Task: estimate the r2SCAN+rVV10 result for a neutral Cu-on-Hf antisite in KCuHfS3 [Cmcm] (36-atom cell, from the pure elements).
Answer: formation energy 6.63 eV

Task: estimate the LDA result for a neutral O monovacancy (VO) (site 2 of 3) in In1 La3 O3 [#12] (28-atom supercell, referenced to the pure elements) (remark: doubtful: it includes the strain energy of another functional's geometry).
Answer: formation energy 6.30 eV

Q: What does r²SCAN give for neutral Li on the La site (LiLa) in C2 La1 Li1 O6 [#15] (40-atom supercell, referenced to the pure elements)?
A: The formation energy is 9.94 eV.

Task: estimate the PBEsol result for a neutral V vacancy (6-fold site) in V3GaC2 [P63/mmc] (48-atom cell, from the pure elements).
Answer: formation energy 5.36 eV

Task: estimate the r²SCAN result for neutral Li at an interstitial site ($\mathrm{Li_{i}}$) in Lu1 O2 Rb1 [#194] (32-atom supercell, referenced to the pure elements).
Answer: formation energy 2.62 eV

Q: What does r2SCAN+rVV10 give for neutral B at an interstitial site ($\mathrm{B_{i}}$) in C6 Nb1 Zr5 [#12] (36-atom supercell, referenced to the pure elements)?
A: The formation energy is 2.43 eV.

Q: What does HSE06 give for a neutral Ga monovacancy (VGa) (4-fold site) in Ca2 Ga3 Ir4 Zn1 [#115] (30-atom supercell, referenced to the pure elements) (remark: doubtful: it includes the strain energy of another functional's geometry)?
A: The formation energy is 3.26 eV.

Task: estimate the PBEsol result for a neutral Si interstitial ($\mathrm{Si_{i}}$) in Ge1 Si8 Sn1 [#1] (30-atom supercell, referenced to the pure elements).
Answer: formation energy 3.06 eV

Task: estimate the AM05 result for a neutral Cl interstitial ($\mathrm{Cl_{i}}$) in Cl4 K1 Rb1 Tl2 [#10] (32-atom supercell, referenced to the pure elements) (remark: doubtful: it includes the strain energy of another functional's geometry).
Answer: formation energy 0.58 eV

Task: estimate the r2SCAN+rVV10 result for neutral Ti on the Ni site (TiNi) in Al1 Ni2 Ti1 [#194] (32-atom supercell, referenced to the pure elements).
Answer: formation energy 2.08 eV

Q: What does r²SCAN give for a neutral Ru monovacancy (VRu) in C1 Fe1 Hf1 Ru2 [#123] (30-atom supercell, referenced to the pure elements) (remark: doubtful: the cells may be in different spin or electronic states, so their differences needn't come from the stated change)?
A: The formation energy is 0.67 eV.

Task: estimate the PBEsol result for a neutral Ni monovacancy (VNi) in Al6 Co1 Ni2 Ru3 [#139] (24-atom supercell, referenced to the pure elements).
Answer: formation energy 1.87 eV